| Compound | Space group | Functional | Computed band gap Eg [eV] |
|---|---|---|---|
| YInS2 | R-3m, no. 166 | hybrid DFT (HSE06) | 1.51 |